Calculations on the reaction (O)2GaMe* + H2O → (O)2Ga(OH)* + CH4 (co-reactant's ligand exchange; following O-H* + GaMe3 → O-GaMe2* + CH4 and then O-H* + O-GaMe2* → (O)2GaMe* + CH4; the grafted Ga is bonded to two O of the surface) on amorphous SiO2 with 4.1 OH per nm² (1.45 nm² cell) with transition-state theory on HSE06-D3(BJ)//r2SCAN+rVV10 with a ωB97M-V cluster correction (remark: r2SCAN+rVV10 missed its lab check on barriers; one patch of a glass that a learned potential made) yield a log10 of the number of barrier crossings per second per free site from the gas at 1 Torr and 200 °C of -6.5, a log10 of the number of barrier crossings per second per free site from the gas at 1 Torr and 300 °C of -4.9, a log10 of the number of barrier crossings per second per free site from the gas at 1 Torr and 400 °C of -3.8, a log10 of the first-order rate constant in s⁻¹ for barrier crossing from the adsorbed state at 100 °C of -10.9, a log10 of the first-order rate constant in s⁻¹ for barrier crossing from the adsorbed state at 200 °C of -5.8 and a log10 of the first-order rate constant in s⁻¹ for barrier crossing from the adsorbed state at 300 °C of -2.6.

With ωB97X-D3(BJ), we obtain for the reactant complex of the gas-phase protolysis IrCl3 + HN(CH3)2 → Ir(N(CH3)2)Cl2 + HCl (triplet) an Ir–Cl separation for the bond that undergoes scission in the reaction of 2.26 Å, a MBO(Ir–Cl) for the bond broken during the reaction of 0.92, a H–N separation for the bond that undergoes scission in the reaction of 1.02 Å, a MBO(H–N) for the bond broken during the reaction of 0.94, a r_Ir–N (bond formed during the reaction) of 2.10 Å and a MBO of the Ir–N bond that forms in the reaction of 0.54.